DFT results

At the PBEsol+D3(BJ) level, a 2D form of Bi₃SbO₂S₄ (remark: doubtful: it includes the strain energy of another functional's geometry) shows an energy of mixing from Sb2OS2 and Bi2OS2 as such sheets of -18.26 meV/atom.
According to SevenNet-l3i5 (machine-learned potential), a 2D form of BiSb₃O₂S₄ has an energy of mixing from Sb2OS2 and Bi2OS2 as such sheets of 17.46 meV/atom.